Calculated properties

GaIn$_3$Te$_4$ [No. 121] was studied in LDA, where its lattice parameter along the a axis equals 8.194 Å, its length of lattice vector c equals 6.805 Å, its mass per unit volume equals 6.720 g/cm^3, its mean NN distance equals 2.852 Å and its shortest interatomic distance d$_{min}$ equals 2.647 Å.
Within PBE+D3(BJ), hexagonal gallium(II) telluride is found to have a lattice parameter along the a axis of 4.072 Å, a length of lattice vector c of 16.69 Å, a mass per unit volume of 5.470 g/cm^3, a mean NN distance of 2.563 Å and a mean interlayer spacing ⟨d⟩ of 8.343 Å. In the lab, it shows a = 4.06, c = 16.96 Å (GaS type). In the lab, GaTe (monoclinic, C2/m) shows a density of 5.44 g/cm³.
Within PBEsol, SnCu$_2$Au [No. 40] is found to have a lattice parameter along the a axis of 4.335 Å, a length of lattice vector b of 10.17 Å, a length of lattice vector c of 5.715 Å, a mass per unit volume of 11.67 g/cm^3, a mean NN distance of 2.629 Å and a shortest interatomic distance d$_{min}$ of 2.573 Å.
A $\mathrm{Sr_{Y}}$ center in NaCl-type yttrium monoantimonide (on 1 of 16 sublattice sites) was studied in PBE, where its lattice parameter along the a axis equals 6.234 Å, its average bond length at the dopant site (6 nearest neighbors) equals 3.200 Å and its volume change per atom equals 1.330 %.
MgZnO2 [P3m1] was studied in PBE, where its lattice parameter along the a axis equals 3.298 Å, its length of lattice vector c equals 5.203 Å, its mass per unit volume equals 4.122 g/cm^3, its mean NN distance equals 1.995 Å and its shortest interatomic distance d$_{min}$ equals 1.985 Å.
Within r²SCAN, SnTiCd$_2$O$_6$ [No. 146] is found to have a lattice parameter along the a axis of 5.387 Å and a length of lattice vector c of 14.96 Å.
Pb3CdSe2Te2 [R3m] was studied in PBEsol, where its lattice parameter along the a axis equals 4.358 Å and its length of lattice vector c equals 42.42 Å.
W$_2$Ta$_2$CN$_3$ [No. 156] was studied in PBEsol, where its lattice parameter along the a axis equals 2.911 Å and its length of lattice vector c equals 11.38 Å.
Within PBEsol, Zn substituting for In (site 2 of 2) in InAl2Sb3 [P3m1] (25% Zn) is found to have a lattice parameter along the a axis of 4.391 Å, a length of lattice vector c of 21.86 Å, an average bond length at the dopant site (4 nearest neighbors) of 2.663 Å and a volume change per atom of -1.909 %.
A $\mathrm{N_{S}}$ center (site 1 of 2) in Sn$_2$S$_3$Te [No. 46] (on 1 of 12 sublattice sites) was studied in r²SCAN, where its lattice parameter along the a axis equals 7.293 Å, its length of lattice vector b equals 10.88 Å, its length of lattice vector c equals 7.526 Å, its average bond length at the dopant site (3 nearest neighbors) equals 2.124 Å and its volume change per atom equals -5.113 %.
Within PBE, a $\mathrm{Zr_{Hf}}$ center in C14 Os$_2$Hf (on 1 of 12 sublattice sites) is found to have a lattice parameter along the a axis of 5.210 Å, a length of lattice vector c of 8.572 Å, an average bond length at the dopant site (16 nearest neighbors) of 3.096 Å and a volume change per atom of 0.084 %.
Within PBE+D3(BJ), Sn4Se5S3 [Cm] is found to have a lattice parameter along the a axis of 13.07 Å, a length of lattice vector b of 7.553 Å, a length of lattice vector c of 5.944 Å, a mass per unit volume of 5.466 g/cm^3, a mean NN distance of 2.649 Å and a conventional-cell β of 90.23 °.